Task: estimate the r2SCAN result for an atomically thin sheet of VMo2ReS8 (remark: doubtful: it includes the strain energy of another functional's geometry).
Answer: E_mix (reference: Mo3ReS8 and V3ReS8 sheets of the same type) -73.34 meV/atom